Task: estimate the r2SCAN result for a (010) slab of Ag2AsSe3 (space group Imm2) (film 12.0 angstroms in thickness).
Answer: density of states within about 0.2 eV of the Fermi level 0.397 states/eV per atom

Q: What does PBEsol give for Ag5Ni6Ir (space group Immm)?
A: The density of states within about 0.4 eV of the Fermi level is 1.280 states/eV per atom, the spin polarisation near the Fermi level is -28.38 % and the largest spin moment on one atom is 0.518 μB.

Q: What does HSE06+D3 give for a 2D form of Hf4SSe6Te (space group Cm) (1L nanosheet)?
A: The mean distance to the nearest neighbour is 2.644 Å, the height between the outermost atoms is 3.504 Å, the lattice constant a is 3.761 Å and the lattice constant b is 12.98 Å.

Task: estimate the HSE06 result for a neutral Sb vacancy (site 3 of 8) in InGa6AlSb8 (space group P1) (32-atom cell).
Answer: calculated gap between filled and empty levels 0.000 eV

Q: What does HISS give for a neutral zinc vacancy (V_Zn) (site 2 of 3) in Zn5ScMg4 (space group P4/mmm) (40-site supercell)?
A: The density of states within about 0.4 eV of the Fermi level is 0.300 states/eV per atom.

Task: estimate the LDA result for NbW3S6Se2 (space group Imm2) (remark: doubtful).
Answer: density of states within about 0.4 eV of the Fermi level 0.279 states/eV per atom

Task: estimate the PBEsol result for a (100) slab of orthorhombic erbium chromite (film 5.5 angstroms in thickness).
Answer: work function 3.95 eV

Task: estimate the PBEsol result for magnesium replacing gallium (Mg_Ga) (site 1 of 2) in GaIn3O6 (space group R-3) (sublattice concentration 1/4).
Answer: lattice constant a 8.958 Å, lattice constant c 10.63 Å, mean distance from the doped site to its 6 nearest neighbours 2.052 Å and change in volume per atom 0.542 %

Q: What does vdW-DF-cx give for neutral zirconium on the hafnium site (Zr_Hf) (next to 4 C and 2 N) in ZrHf5C3N3 (space group Amm2) (24-atom cell, μi = μi(pure element)) (remark: doubtful: it includes the strain energy of another functional's geometry)?
A: The formation energy is 0.13 eV.

Q: What does HSE06 give for a thin (100)-oriented layer of SnTi5 (~8 Å thick, outermost Ti replaced by Hf)?
A: The calculated band gap is 0.00 eV.

Task: estimate the HSEsol result for a (11-20) slab of TiHfN (space group P3m1) (film 12.4 angstroms in thickness) (remark: doubtful: it includes the strain energy of another functional's geometry).
Answer: surface energy 2.48 J/m2

Task: estimate the r²SCAN+rVV10+SOC result for a neutral nitrogen vacancy (V_N) (site 3 of 3) in TiHf5C3N3 (space group P3m1) (36-atom cell, μi = μi(pure element)) (remark: doubtful: it includes the strain energy of another functional's geometry).
Answer: formation energy 3.69 eV

Task: estimate the HISS result for neutral manganese on the sulfur site (Mn_S) in MnZr6S2 (space group P31m) (27-site supercell) (remark: doubtful).
Answer: net spin moment of the cell 10.89 μB

Task: estimate the r2SCAN result for Y6C2PS3 (space group C2/m).
Answer: shortest distance between two atoms 2.547 Å

Task: estimate the PET-MAD-S 1.6 (machine-learned potential) result for SnIn2Ag2 (space group P4/mbm) (remark: doubtful: it relaxed to a cell whose proportions differ from the given one's by over 8%).
Answer: formation energy 0.06 eV/atom

Task: estimate the HSE06 result for silver replacing bismuth (Ag_Bi) in bismuth oxyselenide (Bi2O2Se) (space group I4/mmm) (sublattice concentration 1/10) (remark: doubtful: it includes the strain energy of another functional's geometry).
Answer: substitution energy 2.28 eV